Simulation summary

With r2SCAN, we obtain for LiScAgIn (F-43m) a R(450 nm) of 41 %, a R(550 nm) of 48 %, a R(633 nm) of 49 % and a R(650 nm) of 50 %.
With r2SCAN, we obtain for V3Ni (No. 223) a R(450 nm) of 60 %, a R(550 nm) of 70 %, a R(633 nm) of 71 % and a R(650 nm) of 71 %.
With r2SCAN, we obtain for Cu11Ga3 (Amm2) a R(450 nm) of 48 %, a R(550 nm) of 71 %, a R(633 nm) of 85 % and a R(650 nm) of 86 %.
With r2SCAN, we obtain for Zr3Pd7Si4 (No. 12) a R(450 nm) of 50 %, a R(550 nm) of 54 %, a R(633 nm) of 52 % and a R(650 nm) of 52 %.
With r2SCAN, we obtain for Zr3NiPtAuAl3 (No. 174) a R(450 nm) of 51 %, a R(550 nm) of 54 %, a R(633 nm) of 55 % and a R(650 nm) of 55 %.
Calculations on cubic Laves phase ZrIr2 with r2SCAN yield a R(450 nm) of 68 %, a R(550 nm) of 70 %, a R(633 nm) of 66 % and a R(650 nm) of 67 %.
With r2SCAN, we obtain for YRhAs (No. 62) a R(450 nm) of 42 %, a R(550 nm) of 44 %, a R(633 nm) of 43 % and a R(650 nm) of 43 %.
With r2SCAN, we obtain for V3Mn (Pm-3n) a R(450 nm) of 54 %, a R(550 nm) of 63 %, a R(633 nm) of 67 % and a R(650 nm) of 67 %.